Calculated properties

compound & case & theory & remark & result \\
\hline
α-cristobalite SiO2(101) with 4.9 single silanols per nm² & etch step (*O)3SiH + H2O(g) → (*O)3Si(OH) + H2(g) (H2O replacing H), 1.63 nm² cell & r2SCAN+rVV10 & not checked against measurements & adsorption energy ΔE_ads of the unreacted species (more negative = more strongly bound) -0.73 eV; reaction energy from separated reactants to separated products -1.18 eV; ΔE (separated reactants → adsorbed products) -1.25 eV; energy required to desorb the volatile reaction product 0.07 eV \\
otherwise H-terminated Si(110) & reaction SiH2Br2(g) → SiH2Br* + Br* (dissociative adsorption) at two bonded surface atoms (bare Si and bare Si), 1.25 nm² cell & HSE06-D3(BJ)//r2SCAN+rVV10 & not checked against measurements & binding energy of the reactant to the surface (negative if bound) -0.69 eV; ΔE_rxn (separated reactants → product) -2.79 eV \\
Si(001)-(2×1):H & reaction SiHCl(g) + H* → SiH2Cl* (insertion in a surface bond) at a surface Ge atom next to Ge, 2.36 nm² cell & r2SCAN+rVV10 & not checked against measurements & E_ads of the unreacted molecule (negative = bound) -0.95 eV; ΔE_rxn from the separated reactants to the product -2.68 eV \\